Calculated properties

Formula & Theory & Shortest C–Rh bond length between adsorbate and surface [Å] & Shortest O–Rh bond length between adsorbate and surface [Å] & Longest carbon-carbon bond length in the adsorbate [Å] & d_C–O of the adsorbed species [Å] \\
\hline
CHCHCCHCHCO adsorbed on Rh(100) & rev-vdW-DF2 & 1.98 & 2.18 & 1.45 & 1.34 \\